Simulation summary

When InGaN2 (Cm, #8) is calculated with LDA (remark: doubtful: it includes the strain energy of another functional's geometry), the E_form is -0.47 eV atom⁻¹. When InGaTe2 (P-6m2, #187) is calculated with PBE+D3(BJ), the E_form is -0.27 eV atom⁻¹.